First-principles data

compound	space group	system	method	remark	result
Pd5HgSe (palladium mercury selenide)	P4/mmm, no. 123	-	DFT (r2SCAN)	-	average DOS within approximately ±0.4 eV of the Fermi level 0.351 states/eV per atom
HfMo2S6 (hafnium molybdenum sulfide)	P-31m, no. 162	-	HSE06+D3(BJ)	-	average DOS within approximately ±0.4 eV of the Fermi level 0.365 states/eV per atom
La-Rh-Pt-Sn compound La3Rh2PtSn3	P31m, no. 157	neutral V_Sn center, 27-site supercell	rSCAN	-	average DOS within approximately ±0.4 eV of the Fermi level 0.540 states/eV per atom
Tl2CuNiF6 (thallium copper nickel fluoride)	P4/mmm, no. 123	Zn_Tl center, site fraction 1/6	DFT (LDA)	not the ground state	average DOS within approximately ±0.4 eV of the Fermi level 0.467 states/eV per atom; DOS spin polarization near EF -46.69 %; cell spin magnetic moment 6.063 μB; maximum site-projected spin moment 1.661 μB